Calculations on Ni3VTe2Se2 in Cmm2 with r2SCAN meta-GGA yield a number of electrons in occupied 3d states per Ni atom of 8.8, a Ni 3d-band center vs. EF (occupied states) of -1.81 eV, a number of electrons in occupied 3d states per V atom of 4.0, a V 3d-band center vs. EF (occupied states) of -2.03 eV, a number of electrons in occupied 5s states per Te atom of 1.8 and a Te 5s-band center vs. EF (occupied states) of -11.72 eV. Calculations on CoPtGe2 in No. 11 with r2SCAN meta-GGA yield an atomic volume of 14.6 Å3/atom. With r2SCAN+U, we obtain for Ba2YCr3O8 in No. 123 an ε1 at 633 nm of 5.1 and an imaginary part of the dielectric function at 633 nm of 0.82. With r2SCAN meta-GGA, we obtain for Ta6Nb5Au in No. 71 a number of electrons in occupied 5d states per Ta atom of 4.0, a Ta 5d-band center vs. EF (occupied states) of -1.80 eV, a number of electrons in occupied 4d states per Nb atom of 4.3, a Nb 4d-band center vs. EF (occupied states) of -1.79 eV, a number of electrons in occupied 5d states per Au atom of 9.4 and an Au 5d-band center vs. EF (occupied states) of -5.71 eV. Calculations on MnSiON in No. 29 with HSE06 hybrid DFT yield a calculated Eg^dir of 0.39 eV. Calculations on ScZrRuAg in No. 99 with r2SCAN meta-GGA yield a ħω_p of 4.41 eV, a √⟨v_F²⟩ of 3.98 ×10⁵ m/s, a ρλ of 11.0 ×10⁻¹⁶ Ω m², a minimum plasma energy ħω_p of 4.32 eV, a maximum plasma frequency of 4.57 eV and a product of resistivity and electron mean free path along the most favourable axis of 11.0 ×10⁻¹⁶ Ω m². With r2SCAN meta-GGA, we obtain for La2Ag2SnSi in No. 156 a N(EF) of 0.11 per eV per atom. Calculations on Li2Pt(OH)6 in No. 147 with r2SCAN+rVV10 yield an effective mass of holes in the a–b plane of 4.8 m_e and a hole mass parallel to the c-axis of 2.2 m_e. Calculations on C13H10I2N2O in No. 15 with r2SCAN + spin-orbit coupling yield a r2SCAN gap with SOC of 3.44 eV. With r2SCAN meta-GGA, we obtain for Rh8SnSb2 in No. 71 an atomic volume of 16.1 Å3/atom. With r2SCAN meta-GGA, we obtain for Gd3ZnAlS7 in No. 173 an average Gd Bader charge of 1.98 e, an average Zn Bader charge of 0.82 e, an average Al Bader charge of 2.35 e and an average S Bader charge of -1.30 e. Calculations on Tl5AtF8 in No. 82 with r2SCAN meta-GGA yield a ΔHf of -1.83 eV atom⁻¹. Calculations on Y5As4Te in No. 12 with r2SCAN+rVV10 yield a resistivity × MFP, worst axis of 40.1 ×10⁻¹⁶ Ω m². Calculations on Ti5Pt6Al in No. 65 with r2SCAN meta-GGA yield a Ti-projected spin moment magnitude from a calculation with spin-orbit coupling of 0.63 μB and a total spin mag. moment incl. SO coupling of 0.82 μB per formula unit. With r2SCAN meta-GGA, we obtain for YIn3S6 in No. 11 a minimum indium–sulfur bond distance d_min of 2.54 Å and a minimum yttrium–sulfur bond distance d_min of 2.75 Å. With r2SCAN meta-GGA, we obtain for AgZnF6 in No. 163 a number of electrons in occupied 4d states per Ag atom of 8.6, a DOS-weighted average of E − E_VBM over occupied Ag 4d states of -4.74 eV, a number of electrons in occupied 3d states per Zn atom of 9.8, a DOS-weighted average of E − E_VBM over occupied Zn 3d states of -3.98 eV, a number of electrons in occupied 2p states per F atom of 5.6 and a DOS-weighted average of E − E_VBM over occupied F 2p states of -2.84 eV. Calculations on ScHf2Pd3 in No. 123 with r2SCAN meta-GGA yield an absorption cross section per particle volume (C_abs/V) for a small sphere immersed in water, 400 to 700 nm of 32 μm²/μm³ and an absorption cross section per particle volume (C_abs/V) for a small sphere immersed in water, 700 to 1350 nm of 5.6 μm²/μm³. Calculations on Sc4CCl5 in No. 12 with r2SCAN meta-GGA yield a number of electrons in occupied 3d states per Sc atom of 1.8, a Sc 3d-band center vs. EF (occupied states) of -3.09 eV, a number of electrons in occupied 2p states per C atom of 3.5, a C 2p-band center vs. EF (occupied states) of -3.14 eV, a number of electrons in occupied 3p states per Cl atom of 5.4 and a Cl 3p-band center vs. EF (occupied states) of -6.32 eV. Calculations on LaC6N9 in No. 63 with r2SCAN meta-GGA yield an energy spacing of the two uppermost valence bands of 0.00 eV. Calculations on KNaAs3 in Fmmm with r2SCAN+rVV10 yield a nearest-neighbour spacing d(As–As) of 2.39 Å, a minimum sodium–arsenic bond distance d_min of 3.11 Å and a minimum potassium–arsenic bond distance d_min of 3.43 Å. Calculations on YMg7 in No. 187 with r2SCAN meta-GGA yield a reflectance (λ = 450 nm) of 68 %, a reflectance (λ = 550 nm) of 78 %, a reflectance (λ = 633 nm) of 81 % and a reflectance (λ = 650 nm) of 81 %. Calculations on Ba3LaS4 in No. 13 with r2SCAN+rVV10 yield a Vzz(La) of 1.25 ×10²¹ V/m², an EFG asymmetry parameter η at the La site of 0.98, a La quadrupolar coupling constant CQ (absolute value) of 6.22 MHz and a max. NQR freq. (La) of 1.20 MHz. With r2SCAN meta-GGA, we obtain for CaNiPtSi2 in I-4m2 a ħω_p of 4.95 eV, a √⟨v_F²⟩ of 5.32 ×10⁵ m/s, a ρλ of 11.3 ×10⁻¹⁶ Ω m², a minimum plasma energy ħω_p of 4.88 eV, a maximum plasma frequency of 4.99 eV and a product of resistivity and electron mean free path along the most favourable axis of 10.4 ×10⁻¹⁶ Ω m². With r2SCAN+rVV10, we obtain for C28H24O4S4 in No. 2 a ΔHf of -0.10 eV atom⁻¹.